Computed values

* monoclinic hafnium oxide (P2₁/c), lutetium incorporated on the hafnium sublattice adjacent to tin incorporated on the hafnium sublattice, charge-state-specific ground-state geometry: HSE (remark: the supercell may bias an open shell's anisotropy; not checked against measurements) minimum principal component of the elastic dipole tensor for q = 0 (positive = expansive) 5.0 eV, intermediate eigenvalue of the elastic dipole tensor in charge state 0 (positive for lattice expansion) 11.1 eV, largest principal value of the elastic dipole tensor in charge state 0 (positive for lattice expansion) 13.6 eV
* α-cristobalite SiO₂(101) with single silanols (one OH per surface Si) at 4.9 per nm², reaction O-Sb(OEt)2* + H2O + H2O → O-Sb(OH)(OEt)* + EtOH + H2O (co-reactant's ligand exchange; following O-H* + Sb(OEt)3 → O-Sb(OEt)2* + EtOH; the grafted Sb is bonded to one O of the surface), cell cross-section 1.63 nm² parallel to the surface: RPBE//r2SCAN+rVV10 (remark: not checked against measurements) co-adsorption energy of the two molecules in the initial state, with negative values meaning binding -0.64 eV, E(separated products) − E(separated reactants) -0.07 eV, E(separated products, best site found) − E(separated reactants) -0.16 eV, reaction energy to the adsorbed product state, referenced to the separated reactants, before desorption 0.27 eV, energy required to desorb both gaseous products -0.34 eV